Calculated properties

VTiAs in P4/nmm, (100) slab, t_film = 8.9 Å by vdW-DF2 (remark: doubtful: it includes the strain energy of another functional's geometry) => surface formation energy 1.57 J/m2